Calculated properties

crystal & case & functional & remark & built-in bias Vbi (TE minus BE electron barrier, D = 0) [V] \\
\hline
a shorted capacitor of polar (Pca21) HfO2 (111) between Ru(0001) electrodes & 6 cation planes thick, hcp Ru strained to fit the film, abrupt single-domain model, polarization counted from cubic fluorite, with 1/2 F added for each outermost cation at its top interface & TASK on r2SCAN+rVV10 geometries & not checked against measurements; such voltages were far off in lab checks, mostly with the wrong sign & 0.17 \\
a shorted capacitor of polar (Pca21) ZrO2 (001) between Ti-ended TiN(111) electrodes & 8 cation planes thick, rock-salt TiN strained to fit the film, abrupt single-domain model, polarization counted from cubic fluorite, with 1/2 O removed and 1/2 N added for each outermost cation at its top interface & TASK on r2SCAN+rVV10 geometries & not checked against measurements; a band edge is near the Fermi level in r2SCAN+rVV10, so carriers may spill into the film; electrons in the film probably pin an interface's barrier; such voltages were far off in lab checks, mostly with the wrong sign & 0.02 \\
RuAl(110)/FE-Hf0.5Zr0.5O2(001) (Pca2_1)/RuAl(110) junction at zero bias (short circuit) & 8 cation planes thick, ordered alloy, CsCl-type RuAl strained to fit the film, abrupt single-domain model, polarization counted from cubic fluorite, with 1/2 O removed and 1/2 N added for each outermost cation at its top interface & LDA on r2SCAN+rVV10 geometries & not checked against measurements; such voltages were far off in lab checks, mostly with the wrong sign & 0.01 \\
polar orthorhombic Hf0.5Zr0.5O2(111) thin film (space group Pca2_1) with platinum (111) top and bottom electrodes shorted together & 6 cation planes thick, ordered alloy, fcc Pt strained to fit the film, abrupt single-domain model, polarization counted from cubic fluorite, with Al in place of all the outermost cations and 1/2 O removed for each outermost cation at its top interface & RPBE on r2SCAN+rVV10 geometries & not checked against measurements; an electrode reconstructed; such voltages were far off in lab checks, mostly with the wrong sign & 0.24 \\